- amorphous InGaZnO4 of low density (5.53 g/cm³), Ga atom (bonded to 4 O; 3.21 Å from the defect) at interstitial H (charge +1; as a hydroxyl; nearest metals Zn at 2.5 Å, In at 2.6 Å, Zn at 2.6 Å, Ga at 2.7 Å and Zn at 2.9 Å): DFT (r2SCAN) (remark: such values missed their lab check; a learned potential made the glass; the structure isn't a minimum in HSE06; includes a lasting rearrangement of the glass) ⁷¹Ga C_Q 15.9 MHz, asymmetry ηQ of the quadrupole coupling tensor 0.36